DFT results

Q: What does DD-RSH-CAM give for BaB<sub>2</sub>GeO<sub>6</sub> (R-3) (+1.5% strain applied along the [0001] axis)?
A: The calculated band gap is 8.44 eV.

Task: estimate the r2SCANh result for BaSiSe<sub>3</sub> (C2/m).
Answer: calculated smallest valence-to-conduction band gap at the same k-point 3.364 eV

Task: estimate the HISS result for CsSbCl6 (R-3).
Answer: V/N 32.5 Å³ per atom

Q: What does DFT (PBEsol) give for YZrZn<sub>2</sub> (Amm2) (remark: without LO-TO splitting)?
A: The maximum zone-center phonon frequency (no LO-TO splitting) is 216 cm-1.

Task: estimate the DFT (PBEsol) result for α-BaZrP<sub>2</sub>O<sub>8</sub> (C2/m) (remark: without LO-TO splitting).
Answer: maximum zone-center phonon frequency (no LO-TO splitting) 1168 cm-1

Task: estimate the r2SCAN meta-GGA result for ordered GeS<sub>0.5</sub>SeTe<sub>0.5</sub> (P3m1) (remark: doubtful: it includes the strain energy of another functional's geometry).
Answer: ΔE<sub>f</sub> -0.08 eV per atom

Q: What does DFT (PBEsol) give for BaCaZnBiAs (Cmc2<sub>1</sub>)?
A: The ΔE<sub>f</sub> is -0.86 eV per atom.

Q: What does r2SCAN meta-GGA give for TiIrPt<sub>2</sub> (P4/mmm)?
A: The near-Fermi-level density of states (DOS, window half-width ≈ 0.2 eV) is 0.553 states/eV per atom, the mean magnitude of the group velocity on the Fermi surface is 4.126 10⁵ m/s, the intraband plasma frequency ω<sub>p</sub> (isotropic average) is 4.632 eV, the in-plane Drude plasma frequency is 4.378 eV, the c-axis unscreened plasma energy is 5.103 eV and the ρ<sub>0λ</sub> averaged over transport directions is 11.19 10⁻¹⁶ Ω m².

Task: estimate the r2SCAN meta-GGA result for ordered ScAl<sub>0.5</sub>In<sub>0.5</sub> (Fm-3m) (cell parameters taken from Sc<sub>2</sub>ZnIn).
Answer: near-Fermi-level density of states (DOS, window half-width ≈ 0.2 eV) 0.454 states/eV per atom and mean magnitude of the group velocity on the Fermi surface 2.891 10⁵ m/s

Q: What does HSE06 hybrid DFT give for Rb<sub>2</sub>YbCl<sub>4</sub> (I4/mmm)?
A: The ΔE<sub>f</sub> is -2.27 eV per atom.

Task: estimate the DFT (PBEsol) result for Si<sub>5</sub>C (Imm2) (at 3 GPa).
Answer: V/N 15.8 Å³ per atom

Task: estimate the DFT (PBEsol) result for Z phase (TaCrN) (+1% biaxial strain in (100), no Poisson relaxation) (remark: without LO-TO splitting).
Answer: maximum zone-center phonon frequency (no LO-TO splitting) 573 cm-1